Calculated properties

crystal, symmetry, case, method, remark, result
Ru2Ge3, Pbcn, "substitutional In on the Ge site (InGe), site 8d at 0.13 0.4 0.4", r2SCAN with HSE06 band edges, -, transition level above valence band (0/-1) 0.00 eV; transition level below conduction band (0/-1) 0.87 eV
Li2CdSiS4, Pmn2_1, vacancy on the Cd sublattice (VCd), r2SCAN with HSE06 band edges, further charges may be stable, transition level above valence band (+2/0) 0.86 eV; transition level below conduction band (+2/0) 3.00 eV; transition level above valence band (-1/-2) 1.80 eV; transition level below conduction band (-1/-2) 2.06 eV
CuAu-I ordered InGaAs2, -, "defect pair of substitutional Si on the Ga site and a vacancy on the Ga sublattice (SiGa–VGa), an ordered alloy", r2SCAN meta-GGA, Si_Ga–v_Ga(-2) can rearrange into a lower defect; Si_Ga–v_Ga can rearrange into a lower defect, transition level above valence band (-1/-2) 0.24 eV
half-Heusler ScNiBi, -, substitutional Te on the Bi site (TeBi), r2SCAN with HSE06 band edges, -, transition level above valence band (+1/0) 0.24 eV; transition level below conduction band (+1/0) 0.02 eV
antifluorite Mg2Ge, -, vacancy on the Ge sublattice (VGe), DD-RSH-CAM, further charges may be stable, transition level above valence band (+2/+1) 0.45 eV; transition level below conduction band (+2/+1) 0.04 eV; transition level above valence band (+1/0) 0.49 eV; transition level below conduction band (+1/0) 0.00 eV
Cu2HgSiTeS3, Cm, substitutional Mg on the Cu site (MgCu), r2SCAN with HSE06 band edges, -, transition level above valence band (+1/0) 1.20 eV; transition level below conduction band (+1/0) 0.01 eV
BaP3, C2/m, "substitutional O on the P site (OP), site 8j at 0.08 0.27 0.71", r2SCAN+rVV10 with HSE06 band edges, further charges may be stable, transition level above valence band (+1/-1) 0.74 eV; transition level below conduction band (+1/-1) 0.43 eV
SnGeTe2, R3m, vacancy on the Sn sublattice (VSn), r2SCAN+rVV10 with HSE06 band edges, "Its formation energy is below zero at every Fermi level, so either the crystal takes up this defect in bulk, or a competing phase that would limit it isn't listed", transition level above valence band (0/-1) 0.01 eV; transition level below conduction band (0/-1) 0.27 eV; transition level above valence band (-1/-2) 0.03 eV; transition level below conduction band (-1/-2) 0.25 eV
orthorhombic AgGaS2, -, substitutional Mg on the Ga site (MgGa), HSE06 hybrid DFT, further charges may be stable, transition level above valence band (+1/-1) 0.16 eV; transition level below conduction band (+1/-1) 2.22 eV
zinc blende ZnO, -, substitutional Cl on the O site (ClO), r2SCAN with HSE06 band edges, further charges may be stable, transition level above valence band (+1/0) 2.37 eV; transition level below conduction band (+1/0) 0.03 eV
beta-InSe, P6_3/mmc, substitutional P on the Se site (PSe), DD-RSH-CAM, -, transition level above valence band (0/-1) 0.49 eV; transition level below conduction band (0/-1) 1.05 eV
YSnF7, P2_1/c, "substitutional S on the F site (SF), site 4e at 0.02 0.74 0.95", r2SCAN with HSE06 band edges, further charges may be stable, transition level above valence band (0/-1) 4.96 eV; transition level below conduction band (0/-1) 2.71 eV
tetragonal LaVO4, I4_1/amd, substitutional Si on the vanadium site (Si_V), HSE06 hybrid DFT, further charges may be stable, transition level above valence band (0/-1) 1.05 eV; transition level below conduction band (0/-1) 3.54 eV
Cd4Te3Se, Pmm2, substitutional F on the Se site (FSe), r2SCAN+rVV10 with HSE06 band edges, -, transition level above valence band (+1/-1) 1.08 eV; transition level below conduction band (+1/-1) 0.31 eV
β-Si3N4, -, defect pair of substitutional Hf on the Si site and a vacancy on the N sublattice (HfSi–VN), HSE06 hybrid DFT, -, transition level above valence band (+3/+1) 0.27 eV; transition level below conduction band (+3/+1) 5.50 eV; transition level above valence band (+1/0) 2.15 eV; transition level below conduction band (+1/0) 3.63 eV; transition level above valence band (0/-1) 2.94 eV; transition level below conduction band (0/-1) 2.84 eV
sillenite-type Bi12SiO20, -, vacancy on the Bi sublattice (VBi), r2SCAN with HSE06 band edges, -, transition level above valence band (+2/+1) 0.57 eV; transition level below conduction band (+2/+1) 3.04 eV; transition level above valence band (+1/-3) 1.14 eV; transition level below conduction band (+1/-3) 2.47 eV